According to RPBE on r²SCAN geometries, germanium diffusion by exchange with a vacancy in CMo2 [Pbcn] (on Mo's site, paired with a vacancy of Mo, axes a < c < b) (remark: not checked against measurements) has a solute–vacancy binding energy (positive = attractive) of 1.10 eV.